rhombohedral SrHfB2O6(0001) surface [R-3], top layer a half layer of Sr, then BO3 / r²SCAN / energy of occupied surface states above the valence band maximum: 0.34 eV / mean of the two principal surface stresses (tension positive): -3.0 N/m
trigonal Bi2Mg2Sr(0001) surface [P-3m1], top layer Mg, then Bi / r²SCAN+rVV10 / surface relaxation Δz of the outer Mg atoms (relative to the slab center, outward positive): -0.25 Å
tetragonal Pt3Ni(102) surface [P4/mmm], top layer Pt, then NiPt / r²SCAN / vacuum work function: 5.4 eV
CrSi2-type Al2W(10-10) surface, top layer 2 Al, then Al / r²SCAN / vacuum work function: 4.0 eV
SrBi6O4(PO4)4 [P-1], self-trapped hole / r²SCAN / self-trapping energy EST: 0.52 eV / trap level above the valence band edge: 1.80 eV / lattice distortion energy: 1.28 eV
hexagonal GeO2, complex formed by a substitutional N impurity at the O site and an O-site vacancy / r²SCAN (remark: N_O–v_O(+1) has rearranged away from the named sites) / association energy ((N_O-V_O)^{+} formed from N_O^{0} + V_O^{+}, positive = bound): 2.64 eV
Sr2CaBN3 [P4/mmm], (101) surface, ending in half a plane of Ca over Sr / r²SCAN / vacuum work function: 2.2 eV
zinc-blende InSb, substitutional Sn impurity at the Sb site, Δμ at the growth limit of lowest defect ΔHf / r²SCAN+rVV10 with HSE06 band edges / E_form (EF at midgap): 0.46 eV